| Crystal | Space group | Functional | Result |
|---|---|---|---|
| Pd2CuZn3 | P-3m1 | r²SCAN | interband ε2 (3 eV) 5.5; interband ε2 (5 eV) 6.4 |
| CaLa5In6 | Cmmm | r²SCAN | interband ε2 (0.5 eV) 20; interband ε2 (0.75 eV) 30; interband ε2 (1 eV) 42; interband ε2 (1.25 eV) 36; interband ε2 (1.5 eV) 34; interband ε2 (2 eV) 24 |
| VCo2Zn | P4/mmm | r²SCAN | interband ε2 (3 eV) 27; interband ε2 (5 eV) 7.9 |
| monoclinic La5Ag2Au5 intermetallic | No. 12 | r²SCAN | interband ε2 (0.5 eV) 96; interband ε2 (0.75 eV) 56; interband ε2 (1 eV) 40; interband ε2 (1.25 eV) 29; interband ε2 (1.5 eV) 20; interband ε2 (2 eV) 11 |
| Sr2LaSi6 | P6/mmm | r²SCAN | interband ε2 (0.5 eV) 87; interband ε2 (0.75 eV) 58; interband ε2 (1 eV) 42; interband ε2 (1.25 eV) 28; interband ε2 (1.5 eV) 16; interband ε2 (2 eV) 5.9 |
| monoclinic TaVWMo3 intermetallic | No. 11 | r²SCAN | interband ε2 (3 eV) 20; interband ε2 (5 eV) 19 |
| Sr3Mg7Zn4 | C2/m | r²SCAN | interband ε2 (3 eV) 6.5; interband ε2 (5 eV) 2.2 |
| rhombohedral As1 Bi2 S1 | No. 166 | r2SCAN+rVV10 | interband ε2 (0.5 eV) 99; interband ε2 (0.75 eV) 39; interband ε2 (1 eV) 17; interband ε2 (1.25 eV) 22; interband ε2 (1.5 eV) 42; interband ε2 (2 eV) 49 |
| orthorhombic AgAl7 intermetallic | No. 69 | r²SCAN | interband ε2 (0.5 eV) 227; interband ε2 (0.75 eV) 107; interband ε2 (1 eV) 56; interband ε2 (1.25 eV) 31; interband ε2 (1.5 eV) 24; interband ε2 (2 eV) 31 |
| tetragonal LaPd4Cu2 intermetallic | No. 139 | r²SCAN | interband ε2 (0.5 eV) 59; interband ε2 (0.75 eV) 41; interband ε2 (1 eV) 37; interband ε2 (1.25 eV) 30; interband ε2 (1.5 eV) 23; interband ε2 (2 eV) 19 |
| tetragonal Pd8Al2Se (palladium aluminum selenide) | No. 123 | r²SCAN | interband ε2 (0.5 eV) 32; interband ε2 (0.75 eV) 50; interband ε2 (1 eV) 55; interband ε2 (1.25 eV) 54; interband ε2 (1.5 eV) 52; interband ε2 (2 eV) 23 |
| orthorhombic Ti2PdAl intermetallic | No. 65 | r²SCAN | interband ε2 (0.5 eV) 62; interband ε2 (0.75 eV) 56; interband ε2 (1 eV) 41; interband ε2 (1.25 eV) 31; interband ε2 (1.5 eV) 25; interband ε2 (2 eV) 17 |
| tetragonal Ge1 La2 Pd4 Sb3 | No. 115 | r²SCAN | interband ε2 (0.5 eV) 53; interband ε2 (0.75 eV) 36; interband ε2 (1 eV) 27; interband ε2 (1.25 eV) 18; interband ε2 (1.5 eV) 15; interband ε2 (2 eV) 16 |
| tetragonal Y3Rh2Ag intermetallic | No. 123 | r²SCAN | interband ε2 (0.5 eV) 53; interband ε2 (0.75 eV) 33; interband ε2 (1 eV) 25; interband ε2 (1.25 eV) 18; interband ε2 (1.5 eV) 13; interband ε2 (2 eV) 9.0 |
| triclinic Ti4Ta2NbMo2 intermetallic | No. 2 | r²SCAN | interband ε2 (0.5 eV) 107; interband ε2 (0.75 eV) 77; interband ε2 (1 eV) 53; interband ε2 (1.25 eV) 39; interband ε2 (1.5 eV) 28; interband ε2 (2 eV) 18 |
| SrPt2Ga2 | P4/nmm | r²SCAN | interband ε2 (0.5 eV) 87; interband ε2 (0.75 eV) 66; interband ε2 (1 eV) 35; interband ε2 (1.25 eV) 26; interband ε2 (1.5 eV) 18; interband ε2 (2 eV) 14 |
| trigonal NiAuSi2 (nickel gold silicide) | No. 164 | r²SCAN | interband ε2 (3 eV) 14; interband ε2 (5 eV) 9.0 |
| tetragonal Y2Ru5Ga9 intermetallic | No. 139 | r²SCAN | interband ε2 (3 eV) 13; interband ε2 (5 eV) 13 |
| rhombohedral Y2Ir3Si (yttrium iridium silicide) | No. 166 | r²SCAN | interband ε2 (0.5 eV) 46; interband ε2 (0.75 eV) 60; interband ε2 (1 eV) 41; interband ε2 (1.25 eV) 29; interband ε2 (1.5 eV) 25; interband ε2 (2 eV) 22 |
| rhombohedral Pa2Os3Si (protactinium osmium silicide) | No. 166 | r²SCAN | interband ε2 (0.5 eV) 81; interband ε2 (0.75 eV) 74; interband ε2 (1 eV) 54; interband ε2 (1.25 eV) 54; interband ε2 (1.5 eV) 42; interband ε2 (2 eV) 35 |
| tetragonal FePdPtAg intermetallic | No. 99 | r²SCAN | interband ε2 (0.5 eV) 36; interband ε2 (0.75 eV) 38; interband ε2 (1 eV) 33; interband ε2 (1.25 eV) 22; interband ε2 (1.5 eV) 23; interband ε2 (2 eV) 21 |
| hexagonal Zr6IrGa2 intermetallic | No. 189 | r²SCAN | interband ε2 (0.5 eV) 68; interband ε2 (0.75 eV) 38; interband ε2 (1 eV) 29; interband ε2 (1.25 eV) 22; interband ε2 (1.5 eV) 22; interband ε2 (2 eV) 20 |
| orthorhombic HfPtZn2 intermetallic | No. 63 | r²SCAN | interband ε2 (0.5 eV) 92; interband ε2 (0.75 eV) 51; interband ε2 (1 eV) 36; interband ε2 (1.25 eV) 29; interband ε2 (1.5 eV) 24; interband ε2 (2 eV) 15 |
| rhombohedral Mg3Pd4Cu intermetallic | No. 166 | r²SCAN | interband ε2 (0.5 eV) 84; interband ε2 (0.75 eV) 38; interband ε2 (1 eV) 22; interband ε2 (1.25 eV) 13; interband ε2 (1.5 eV) 14; interband ε2 (2 eV) 13 |